Simulation summary

Task: estimate the GGA-PBEsol result for Zn substituting for Ga (site 2 of 2) in GaAlN2 in P3m1 (1 in 8).
Answer: calculated max. energy gap near EF 2.543 eV and calculated HOMO-LUMO energy gap ΔEHL 0.000 eV

Task: estimate the GGA-PBE result for a (001)-oriented surface of TaNb2C3 (tantalum niobium carbide) in I4/mmm, tetragonal (6.7-Å-thick slab).
Answer: work function φ 3.42 eV

Task: estimate the GGA-PBEsol result for LiBiO3 in R-3.
Answer: electron effective mass m* 0.36 m_0

Q: What does PET-OMat-S (machine-learned potential) give for CsCNS(100) in Pnma, orthorhombic (15.9-Å-thick slab)?
A: The surface formation energy is 0.08 J m-2.

Q: What does LAK give for Ge2BiSbTe5 in Cm (remark: doubtful: it includes the strain energy of another functional's geometry)?
A: The formation energy is 0.02 eV per atom.

Q: What does GGA-PBEsol give for bismuth oxytelluride (Bi2O2Te) in I4/mmm, tetragonal?
A: The volume per atom is 19.9 Å3/atom.

Task: estimate the MACE-MPA-0 (machine-learned potential) result for Ag3Cu2Cl5 (silver copper chloride) in C2/m, monoclinic.
Answer: formation energy -0.51 eV per atom

Q: What does r2SCAN+D3(BJ) give for a neutral Se vacancy defect (Vac_Se) in 2H-niobium(IV) selenide (24-atom simulation cell)?
A: The average outward displacement of the defect's nearest neighbors is 0.215 Å and the largest atomic shift in the host crystal is 0.473 Å.

Q: What does PET-MAD-S 1.6 (machine-learned potential) give for a neutral Sr vacancy in BaSrSi4 in I-4m2 (30-atom cell, from the pure elements)?
A: The ΔEf is 3.34 eV.

Q: What does PW91 give for Nb substituting for Ta in CrTaO4 in Cmmm (1 in 4)?
A: The total spin magnetic moment of the cell is 12 μB and the largest atomic spin magnetic moment is 2.775 μB.

Task: estimate the PBE+D3(BJ) result for Cl substituting for Se (next to 3 Mo) in W3MoS4Se4 in P-6m2 (1 in 12).
Answer: substitution energy E_sub 0.69 eV

Q: What does r²SCAN give for K substituting for Ba in BaFe2PAs in I4mm (1 in 5)?
A: The near-Fermi-level density of states (DOS, window half-width ≈ 0.4 eV) is 0.695 states/eV per atom.

Q: What does PBE+D3(BJ) give for Hg on the Al site (Hg_Al) in chalcopyrite copper aluminium ditelluride (substituted fraction x = 1/8)?
A: The substitution energy E_sub is 0.99 eV.

Q: What does GGA-PBEsol give for GaB2As3 in Cmc2_1, orthorhombic?
A: The formation energy is -0.03 eV per atom.

Task: estimate the GGA-PBE result for neutral antisite Sc on the Ga sublattice (Sc_Ga) in GaSc3O6 (gallium scandium oxide) in R-3, rhombohedral (40-atom cell, chemical potentials of the pure elements).
Answer: ΔEf -4.37 eV

Task: estimate the LDA result for wurtzite indium monophosphide(10-10) in P6_3mc, hexagonal (14.2-Å-thick slab).
Answer: electron affinity (EA) 4.39 eV
In experiments on InP (F-43m), the electron affinity is 4.35 eV.

Task: estimate the r2SCAN+SOC result for a sheet of TiSnSe4 in P2/m (2 layers) (remark: doubtful).
Answer: density of states at the Fermi energy 0.214 states/eV per atom

Task: estimate the HSE06 result for a (100)-cut slab of LaZnSbO (roughly 8 angstroms thick, using the ordered phase's crystallographic axes).
Answer: electron affinity (EA) 2.08 eV

Q: What does GGA-PBEsol give for a neutral Mg vacancy defect (Vac_Mg) (6-fold site) in trimagnesium diphosphide (Mg3P2) in P-3m1, trigonal (30-atom simulation cell)?
A: The average outward displacement of the defect's nearest neighbors is 0.132 Å and the largest atomic shift in the host crystal is 0.234 Å.

Q: What does GGA-PBEsol give for TiWAlC (titanium tungsten aluminum carbide) in P-3m1, trigonal?
A: The near-Fermi-level density of states (DOS, window half-width ≈ 0.4 eV) is 0.363 states/eV per atom.

Q: What does rev-vdW-DF2 give for HfTaC2 (hafnium tantalum carbide) in P4/mmm, tetragonal?
A: The near-Fermi-level density of states (DOS, window half-width ≈ 0.4 eV) is 0.239 states/eV per atom.

Q: What does LDA give for H8AsPF2 in Cm, monoclinic (remark: doubtful)?
A: The direction-averaged hole mass mh (harmonic mean) is 4.275 m_0.

Q: What does LDA give for pyrite-type cobalt ditelluride(110) (4.4-Å-thick slab)?
A: The near-Fermi-level density of states (DOS, window half-width ≈ 0.2 eV) is 0.978 states/eV per atom.

Task: estimate the r²SCAN result for P substituting for S (next to 1 Zn) in Y4MgZnS8 in F-43m (6.25% P).
Answer: calculated max. energy gap near EF 0.378 eV and calculated HOMO-LUMO energy gap ΔEHL 0.378 eV

Q: What does GGA-PBEsol give for neutral antisite Hg on the Se sublattice (Hg_Se) in HgZn2SeTe2 in Cm, monoclinic (biaxial ε∥ = +4.5%, (10-10) plane in the ordered lattice's basis, cell size 24 atoms)?
A: The average outward displacement of the defect's nearest neighbors is 0.133 Å and the largest atomic shift in the host crystal is 0.405 Å.

Q: What does PET-OMat-S (machine-learned potential) give for Sr4In2PN in Amm2, orthorhombic?
A: The softest optical mode frequency at q = 0 (negative if unstable) is 32.71 cm⁻¹.

Task: estimate the SevenNet-l3i5 (machine-learned potential) result for SrBiO2Cl in Cmcm, orthorhombic.
Answer: volume per atom 21.0 Å3/atom

Task: estimate the GGA-PBE result for a (111)-cut slab of PtFe3 intermetallic (thickness of about 8 Å, with substitution of the outermost Pt by Au).
Answer: near-Fermi-level density of states (DOS, window half-width ≈ 0.2 eV) 1.092 states/eV per atom, spin polarisation near the Fermi level -67.76 % and largest atomic spin magnetic moment 2.719 μB

Task: estimate the rSCAN result for Si substituting for In (site 3 of 4) in In4GaAlAs6 in P3m1 (1 in 12) (remark: doubtful: it includes the strain energy of another functional's geometry).
Answer: substitution energy E_sub 1.25 eV

Task: estimate the SCAN result for a neutral H interstitial (H_i) in Ag5Pb2O6 (silver lead oxide) in P-31m, trigonal (26-atom cell, chemical potentials of the pure elements) (remark: doubtful: it includes the strain energy of another functional's geometry).
Answer: ΔEf -0.41 eV

Q: What does WC give for PdNiSi (palladium nickel silicide) in P-62m, hexagonal?
A: The near-Fermi-level density of states (DOS, window half-width ≈ 0.4 eV) is 0.279 states/eV per atom.

Q: What does GGA-PBEsol give for ordered AlP0.75As0.25(010) in Cm, monoclinic (5.9-Å-thick slab)?
A: The electron affinity (EA) is 5.23 eV.